{"compound": "V8Rh", "space_group": "I4/mmm", "system": "+1.2% uniaxial strain along [001]", "method": "r2SCAN+SOC", "density of states N(E) averaged over approximately EF ± 0.2 eV [states/eV per atom]": 1.097}
{"compound": "CuGa2AsS2", "space_group": "I-4m2", "system": "-2% uniaxial strain along [100]", "method": "PBEsol+D3(BJ)", "remark": "doubtful: the gap is so narrow that the bands may be crossed or inverted", "computed bandgap [eV]": 0.1}
{"compound": "Sn5MgS4Te2", "space_group": "P3m1", "system": "on the lattice of Cd5MgS4Te2", "method": "MACE-MPA-0 (machine-learned potential)", "remark": "without LO-TO splitting", "maximum zone-center phonon frequency (no LO-TO splitting) [cm-1]": 302}
{"compound": "Y6Al2CrN3", "space_group": "C2/m", "method": "HSEsol", "remark": "not the ground state", "mean atomic volume [Å³/atom]": 20}
{"compound": "CsAgS", "space_group": "P-6m2", "method": "GGA-PBEsol", "stiffness matrix element C13 [GPa]": 15.10, "stiffness matrix element C33 [GPa]": 49.28, "stiffness matrix element C44 [GPa]": 14.65, "νH": 0.279, "longitudinal sound speed in the polycrystalline material [km/s]": 3.400, "shear sound speed (polycrystalline) [km/s]": 1.883}
{"compound": "KLiPdF6", "space_group": "P312", "method": "mBEEF", "mean atomic volume [Å³/atom]": 15}
{"compound": "Nb4Co4Ga2BiSb", "space_group": "I-4", "method": "HSE", "computed bandgap [eV]": 1.3}
{"compound": "Li2AgAsS4", "space_group": "I-42m", "method": "r²SCAN", "mean atomic volume [Å³/atom]": 21}